Calculated properties

| Crystal | Symmetry | Case | Method | Remark | Result |
|---|---|---|---|---|---|
| barium hafnium platinum oxide Ba2HfPtO6 | Fm-3m | - | r2SCAN+D3(BJ)-ATM | - | directionally averaged hole effective mass (harmonic mean) 2.013 mₑ; maximum zone-centre vibrational frequency of the computational cell 795.4 cm^-1 |
| silver mercury aluminum selenide AgHg2AlSe4 | I-42m | - | DFT-r2SCAN | - | directionally averaged hole effective mass (harmonic mean) 0.221 mₑ |
| BaSrBi2B2S8 | Cm | - | DFT-r2SCAN | - | directionally averaged hole effective mass (harmonic mean) 0.716 mₑ; maximum zone-centre vibrational frequency of the computational cell 907.8 cm^-1 |
| KTlGe2Br6 | R3 | - | DFT-r2SCAN | - | directionally averaged hole effective mass (harmonic mean) 0.395 mₑ |
| ordered Sn0.2Si0.8C | Imm2 | - | DFT-PBEsol | - | directionally averaged hole effective mass (harmonic mean) 0.585 mₑ |
| AlPS2TeSe | P1 | 1 + 1 superlattice | DFT (LDA) | - | directionally averaged hole effective mass (harmonic mean) 0.778 mₑ |
| InAl7N5AsP2 | Pm | - | HSEsol | - | directionally averaged hole effective mass (harmonic mean) 0.369 mₑ; mixing energy relative to InAl7N5P3 and InAl7N5As3 in the Pm structure -4.596 meV per atom |
| calcium sulfide Ca6S5 | C2/m | - | N12 | doubtful | directionally averaged hole effective mass (harmonic mean) 2.162 mₑ |